First-principles data

Formula; Symmetry; Case; Theory; Remark; net spin within the atom's Voronoi cell [electrons]
4H-SiC; P6₃mc; F–Mg complex (Fᵢ–Mg(Si)), 4H polytype, charge 0, spin 1/2, on the quasi-cubic site of Si, about Cs symmetry, nucleus: Si with 4 C at 1.85 to 1.90 Å, 1.85 Å from the atom with the most spin, mean of 2 alike; DD-PBE0 on HSE06 geometries; -; 0.001
monoclinic HfO₂; -; Ti–N complex (TiHf–NO), charge 0, spin 1/2, on the O site with 3 Hf at a mean 2.08 Å, about C1 symmetry, nucleus: Hf with 6 O at 2.02 to 2.27 Å and 1 N at 2.22 Å, 2.22 Å from the atom with the most spin; PBEsol on HSE06 geometries; this charge is never the stable one; -0.004